Calculated properties

formula & space group & system & functional & remark & result \\
\hline
CoNi3Si8 & Pm-3m & (100) surface plane, NM calculation & r2SCAN & - & electron work function 4.6 eV \\
Cu3WO6 & Pa-3 & - & r2SCAN & - & largest atomic magnetic moment 0.61 Bohr magnetons; saturation magnetization 0.00 T; ferromagnetic stabilization energy relative to the lowest competing magnetic order -23 meV per magnetic atom \\
PdSnS & P213 & - & HSE06 & - & computed minimum direct energy gap 0.70 eV; computed energy gap including spin-orbit interaction 0.32 eV \\
Ni5SiB & P4/mmm & (102) surface plane & r2SCAN & - & surface formation energy 2.5 J/m² \\
rhombohedral Al4C3 & - & - & the study of doping limits (r2SCAN, against HSE06's band edges) & - & n-type Fermi-level pinning position below the conduction band edge -0.154 eV; p-type Fermi-level pinning energy above the valence-band maximum 0.10 eV \\
Ag3SbSe4 & Pmn21 & - & HSE06 & - & net magnetic moment μ 0.0 Bohr magnetons per atom \\
Ta4SiTe4 & Pbam & (100) surface & r2SCAN+rVV10 & perhaps lowered by a distortion & surface formation energy 0.2 J/m² \\
LaAg2In & Fm-3m & (110) surface plane & r2SCAN & - & surface formation energy 1.0 J/m² \\
NaGaCl4 & P212121 & - & r2SCAN+rVV10 & - & bulk modulus B 17 GPa \\
ScZr2Bi & Cmcm & (010) surface plane & RPBE & - & O adsorption energy (RPBE) -1.59 eV \\
V3CAs & Cmcm & - & PBEsol & - & shear elastic modulus 86 GPa; modulus of elasticity 226 GPa \\
Mg36FeIr17 & P4/mmm & - & r2SCAN & - & heat of formation -0.3 eV/atom \\
Li4TaNb3O12 & R3 & Zr atom occupying a Nb lattice site & the study of a defect (r2SCAN, along one configuration coordinate) & - & defect Huang-Rhys factor S 23.9; room-temperature spectral width of the acceptor emission 0.734 eV \\
LiVSi2O6 & P21/c & (110) surface plane & r2SCAN+U & - & adsorption energy of H2O at a cation site -1.11 eV; adsorption energy of NH3 at a cation site -1.26 eV; adsorption energy difference (H2O minus NH3) at a metal or metalloid cation site 0.15 eV \\
Na2Zn3SnAs4 & Cm & - & HSE06 & - & computed minimum direct energy gap 0.27 eV; computed energy gap including spin-orbit interaction 0.21 eV \\
Co3In2 & R-3m & (10-11) surface plane & r2SCAN & - & surface formation energy 1.1 J/m² \\
La3BiS6 & P21/m & - & HSE06 with spin-orbit coupling & - & computed band gap E_g 1.8 eV \\
Bi2(SeO3)2(SeO4) & C2/c & - & G₀W₀@r2SCAN & - & one-shot GW band gap 5.72 eV \\
ZrPt2Cu & Pmmn & (100) surface plane & r2SCAN & on (100), with the saddle 0.62 eV below the gas & r2SCAN activation energy for H2O dissociation from the gas phase 0.00 eV \\
W2AlSi3 & P4mm & - & r2SCAN+rVV10 & - & mass density 9.64 g/cm³; decomposition energy ΔE_d (compound minus competing phases) 11 meV per atom; cohesive energy per atom 6.12 eV/atom; electronic density of states at the Fermi level N(E_F) 0.32 per eV per atom \\
chalcopyrite ZnGeP2 & I-42d & Sb atom occupying a Ge lattice site & r2SCAN, against HSE06's band edges & - & donor ionization energy ΔE_D from the conduction band edge 0.45 eV; acceptor level above the VBM 1.76 eV; deepest defect level measured from the nearest band edge 0.45 eV; peak emission energy E_em of the defect 1.12 eV; classical capture barrier height in the configuration coordinate diagram 0.99 eV \\
LaTiGe & P4/nmm & - & r2SCAN & - & net magnetic moment μ 0.0 Bohr magnetons per atom \\
Sc5C & R-3m & (10-17) surface plane & r2SCAN & - & surface formation energy 1.3 J/m² \\
Hf2B3 & Cmcm & (010) surface plane & r2SCAN+rVV10 & - & electron work function 4.1 eV \\
TaV2C & Cmcm & dilute H impurity & r2SCAN & - & C-site substitutional solution enthalpy of H 1.42 eV; heat of solution of hydrogen on the carbon sublattice at the solubility limit 2.10 eV; change in supercell volume on replacing one carbon atom with hydrogen 1.8 Å3 \\
InTe & Fm-3m & neutral In vacancy, In-rich regime & r2SCAN+rVV10 & - & energy of formation 0.2 eV \\
Mg7BeGa16Te16Se16 & C2 & - & HSEsol & - & cell volume per atom 28 A^3/atom \\
LiVP4O12·6H2O & P-1 & - & HSE06 & - & computed minimum direct energy gap 3.80 eV \\
Fe2Al3 & I4/mmm & - & PBEsol & - & bulk modulus B 166 GPa \\
Ag7Al3 & Pmmn & - & r2SCAN & - & net magnetic moment μ 0.0 Bohr magnetons per atom \\
W5Mo3 & P4/mmm & (214) surface plane & r2SCAN & - & electron work function 4.2 eV \\
Ti3O5 & C2/m & (010) surface plane & r2SCAN & - & electron work function 3.3 eV \\